Calculated properties

| crystal | space group | case | theory | remark | result |
|---|---|---|---|---|---|
| Sc5Se4 | I4/m | neutral missing Se atom (v_Se), cell size N_atoms = 27 | TM | - | density of electronic states g(E) within roughly 0.4 eV on either side of the Fermi level 0.898 states/eV per atom |
| In4S2Se3Te | Pm | 2D sheet, 2-layer | r²SCAN+D3(BJ) | - | energy of cleavage 0.29 J/m2 |
| ZrIrGa2 | Cmcm | - | PET-OMAD-S (machine-learned potential) | - | VRH shear modulus G 59.52 GPa; VRH Young's modulus 157.8 GPa; ν (Hill average) 0.326; polycrystalline longitudinal sound velocity 4.624 km/s; polycrystalline transverse sound velocity 2.349 km/s; elastic-constant Debye temperature TD 309.3 K |
| HfTiAsP | P-3m1 | - | r²SCAN | - | C33 249.0 GPa; C44 129.4 GPa; ν (Hill average) 0.240; polycrystalline longitudinal sound velocity 5.682 km/s; polycrystalline transverse sound velocity 3.322 km/s; elastic-constant Debye temperature TD 422.4 K |
| PtZn3 | Pm-3m | neutral interstitial H atom (H_i), Pt-rich limit, 32-atom supercell | r²SCAN | - | E_f 0.83 eV |
| HfRhPtZn | I-4m2 | neutral missing Zn atom (v_Zn), vs. pure elements, 32 atoms/cell | PET-MAD-S 1.6 (machine-learned potential) | - | E_f 1.54 eV |
| Y8P3S4 | C2/m | neutral missing S atom (v_S) (site 3 of 3), vs. pure elements, 30 atoms/cell | PET-OMat-S (machine-learned potential) | - | E_f 4.37 eV |
| Hg2ZnSeTe2 | Cm | (010) surface plane, slab thickness = 6.6 Å | PBEsol+D3 | - | electron affinity (EA) 3.80 eV |
| Hf2ZrTiO2 | C2/m | - | AM05 | doubtful: it includes the strain energy of another functional's geometry | formation energy -1.73 eV per atom |
| Cu2InGaS4 | I-42m | - | PET-OMat-S (machine-learned potential) | - | VRH shear modulus G 29.77 GPa; VRH Young's modulus 78.24 GPa; C11 95.16 GPa; C12 60.73 GPa; C13 57.09 GPa; C33 91.32 GPa |
| Pt5SSe9 | P3m1 | neutral missing Se atom (v_Se) (site 1 of 9), cell size N_atoms = 45 | HSE06+D3(BJ) | - | density of electronic states g(E) within roughly 0.4 eV on either side of the Fermi level 0.159 states/eV per atom |
| Sc3AlN4 | P-43m | - | HSE06 | - | average volume per atom 13.3 Å³/atom |
| LaScPt2Zn | I-4m2 | (100) surface plane, slab thickness = 6.1 Å | PBEsol | - | workfunction 3.57 eV |
| Zr4Zn2S | C2/m | - | r²SCAN | - | lattice parameter a 10.92 Å; lattice parameter b 3.766 Å; cell parameter along the c axis 7.943 Å; crystallographic density Dx 6.449 g/cm3; average nearest-neighbor distance ⟨dNN⟩ 2.507 Å; angle β between the conventional lattice vectors a and c 123.7 deg |
| RbKAu2S2 | Amm2 | Ag incorporated on the Au sublattice (Ag_Au), x_Ag = 12.5% | r²SCAN | - | computed largest energy gap near the Fermi level 2.344 eV; computed HOMO-LUMO gap 2.344 eV |
| MgSn4Se5 | C2/m | Ge incorporated on the Sn sublattice (Ge_Sn) (site 2 of 2), site fraction 1/12 | r²SCAN | doubtful: a reported test of magnetic order or of stability may not show what is said of it | ΔE_sub 0.55 eV |
| K3Na3Bi2 | P3m1 | (11-20) surface plane, slab thickness = 5.6 Å | PBEsol | - | E_vac − E_VBM 2.61 eV |
| Ti4Mn2Rh4Au2AlGa3 | Fmm2 | - | PBEsol | - | average volume per atom 14.0 Å³/atom |
| ZrCu2Ga | P6_3/mmc | Ti incorporated on the Zr sublattice (Ti_Zr), site fraction 1/8 | HSE06 | - | density of electronic states g(E) within roughly 0.4 eV on either side of the Fermi level 0.319 states/eV per atom |
| La4GeBiTe2 | P2/m | In substituting for Bi, 1 in 4 | r²SCAN | - | density of electronic states g(E) within roughly 0.4 eV on either side of the Fermi level 0.333 states/eV per atom |
| Ca2MgCu4Ga3 | C222 | Au incorporated on the Cu sublattice (Au_Cu) (site 2 of 3), site fraction 1/12 | HSE06 | - | ΔE_sub -0.60 eV |
| Zr6Ga2Al | - | film with its surfaces parallel to the (10-10) planes, thickness: approx. 13 Å, indexing: ordered cell | N12 | - | density of electronic states g(E) within roughly 0.2 eV on either side of the Fermi level 1.466 states/eV per atom |
| Ge2SbAsF10 | P1 | - | vdW-DF3-opt2 | - | average volume per atom 15.9 Å³/atom |
| HfB12 | Fm-3m | (001) surface plane, slab thickness = 7.3 Å | r²SCAN | doubtful | workfunction 5.51 eV |